Computed values

compound & symmetry & case & theory & remark & result \\
\hline
Au$_{4}$Hf$_{3}$ & #148 & - & SevenNet-0 (machine-learned potential) & - & elastic stiffness constant C$_{44}$ 16.90 GPa; polycrystalline Poisson's ratio ν (Hill average) 0.441; longitudinal sound speed in the polycrystalline material 3.315 km s⁻¹; transverse sound velocity v$_{t}$ of the polycrystalline aggregate 1.077 km s⁻¹; elastic-constant Debye temperature T$_{D}$ 135.7 K \\
MoTeSe & - & sheet & HSE06 & - & EA 3.74 eV \\
ScGe$_{2}$SbTe$_{5}$ & #156 & - & optB86b-vdW & - & computed minimum direct band gap 0.458 eV \\
GaAuC$_{2}$O$_{6}$ & #148 & - & PET-OMat-S (machine-learned potential) & - & V/N 11.4 Å³/atom \\
Ag$_{2}$BaGeS$_{4}$ & #121 & (001)-plane biaxial strain: +3%, cell clamped out of plane & LAK & - & hole conductivity effective mass (directional harmonic mean) 0.628 m₀; total energy per atom referenced to zero strain 15.84 meV atom⁻¹; average in-plane stress (tensile positive) 3.166 GPa \\
ordered Mg$_{0.5}$Hg$_{0.5}$Te & #156 & - & PBE & - & elastic stiffness constant C$_{33}$ 57.99 GPa; elastic stiffness constant C$_{44}$ 9.90 GPa; polycrystalline Poisson's ratio ν (Hill average) 0.340; longitudinal sound speed in the polycrystalline material 2.995 km s⁻¹; transverse sound velocity v$_{t}$ of the polycrystalline aggregate 1.475 km s⁻¹; elastic-constant Debye temperature T$_{D}$ 149.8 K \\
Zr4Ti2NbMoSi8 & Cm & -2.4% uniaxial strain along [010] & PET-OMat-S (machine-learned potential) & - & V/N 16.2 Å³/atom \\
Mo$_{2}$WC$_{3}$ & #187 & - & PET-OMAD-S (machine-learned potential) & - & elastic stiffness constant C$_{44}$ 229.7 GPa; polycrystalline Poisson's ratio ν (Hill average) 0.227; longitudinal sound speed in the polycrystalline material 7.567 km s⁻¹; transverse sound velocity v$_{t}$ of the polycrystalline aggregate 4.499 km s⁻¹; elastic-constant Debye temperature T$_{D}$ 683.5 K \\
Hf$_{2}$ZrBa$_{3}$O$_{9}$ & #123 & - & LDA & doubtful & hole conductivity effective mass (directional harmonic mean) 1.191 m₀ \\
NbZr$_{2}$N$_{3}$ & #139 & +0.5% strain applied along the [001] axis & SevenNet-0 (machine-learned potential) & - & total energy per atom referenced to zero strain 0.353 meV atom⁻¹; applied uniaxial stress (σ > 0 for tension) 1.906 GPa \\
In$_{3}$Ag$_{2}$Au$_{3}$Pd$_{4}$ & #164 & - & PET-OMat-S (machine-learned potential) & - & E$_{form}$ -0.30 eV atom⁻¹ \\
Co$_{9}$Fe & #38 & -1% strain applied along the [010] axis & PBE & - & a 4.068 Å; lattice parameter b 2.472 Å; lattice constant c 21.71 Å; mass density 8.921 g/cc; average nearest-neighbour interatomic distance 2.472 Å; d$_{min}$(Fe–first shell) 2.472 Å \\